Compound & Case & Functional & Remark & Result \\
\hline
polar orthorhombic Pca21 phase of HfO2 in which yttrium replaces 12.5% of the cations, filling consecutive cation planes normal to c one at a time, and 3.12% of the oxygen atoms are removed for charge balance & Hf28Y4O62 supercell, zero stress & r2SCAN & not checked against measurements; a more distorted form of the stress-free polar phase is lower & VRH bulk modulus 210 GPa; G_VRH 102 GPa \\
otherwise H-terminated Si(001)-2×1 & band of the Ge-Si stretch of SiH3 bonded to Ge (one mode per cell) at the reacting site after the step SiH3CH3(g) → SiH3* + CH3* (at neighbouring atoms of two dimers in one row (bare Ge and bare Ge)), simulation cell of 2.4 nm² & PBEsol & the product may have lower forms & average bond length for the stretching mode 2.378 Å \\
amorphous Al2O3 with 7.2 OH per nm² & reaction O-H* + AlMe2(OiPr) → O-AlMe(OiPr)* + CH4 (AlMe2(OiPr) = isopropoxodimethylaluminium) at a full inhibitor layer of bis(dimethylamino)dimethylsilane (bound by SiMe2(NMe2)2 + H* → SiC4H12N* + C2H7N; 1.8 per nm²), less one molecule per cell,, 1.11 nm² cell, gas at 10 Pa & transition-state theory on optB88-vdW//r²SCAN+rVV10 & not checked against measurements; one patch of a glass that a learned potential made; the slab has a lower form; with estimated vibrations & activation energy of the reaction from the adsorbed state, from the local Arrhenius slope at 250 °C 0.56 eV; log10 of the first-order rate constant for reaction of the adsorbed species, in s⁻¹, at 250 °C 8.5; decadic logarithm of the reverse reaction rate constant, k in s⁻¹, at 250 °C -1.4; log10 of the reaction probability at 250 °C 0.0 \\
dissociative ionization of gaseous SnF(NH2) into Sn(NH2) + F⁺ + 2 e⁻ by electron impact & - & r²SCAN-D4//ωB97X-D3(BJ) & not checked against measurements & reaction threshold energy from thermochemistry at 0 K 22.77 eV \\
gas-phase reaction Rh(acac)(chd) → Rh(chd) + acac & acac: acetylacetonato, chd: 1,3-cyclohexadiene & PBE0-D3(BJ) & - & R(Rh-O_LG) in the reactant, LG = leaving group 2.037 Å; sum of Wiberg-Mayer bond orders to the leaving ligand 0.69; Bader charge of the leaving ligand in the reactant -0.64 e; non-ZPE-corrected dissociation energy to fragments in their unrelaxed geometries 518 kJ mol⁻¹ \\
dissociation of adsorbed MoO(OH) into adsorbed MoO2 and H on Mo/N-terminated β-Mo2N(001) & - & harmonic transition-state theory on optB88-vdW//rev-vdW-DF2 & the same calculation in rev-vdW-DF2 missed its lab check on barriers & log10 of the forward rate coefficient in s⁻¹ at 200 °C 3.1; log10 of the forward rate coefficient in s⁻¹ at 300 °C 4.8; log10 of the forward rate coefficient in s⁻¹ at 400 °C 5.9; log10 of the backward rate constant in site⁻¹ s⁻¹ at 300 °C and unit coverages -0.5 \\
an isolated pair of neutral Ar and Sc atoms & lowest electronic state found, relative to the separate atoms & scalar-relativistic ωB97M-V & not checked against measurements & interaction energy ΔE_int at 3 Å 0.197 eV; interaction energy ΔE_int at 3.25 Å 0.110 eV; interaction energy ΔE_int at 3.5 Å 0.052 eV \\
free-standing Hf0.5Zr0.5O2 slab (parent phase: polar orthorhombic Pca21, orientation: (010), cation layers: 3) & clean slab, c as the polar axis, Hf layers alternating with Zr layers & one-shot HSE06 on r²SCAN+rVV10 orbitals and geometries & not checked against measurements; it may have no barrier to the lower form; only metastable; the k-mesh can miss a band edge & IE (higher-E_vac face) 8.09 eV; ionization energy of the surface with the lower vacuum level 7.95 eV; EA (higher-vacuum-level surface) 3.26 eV; electron affinity (EA) on the lower-vacuum-level side 3.11 eV; computed Eg (counting any surface states) 4.83 eV \\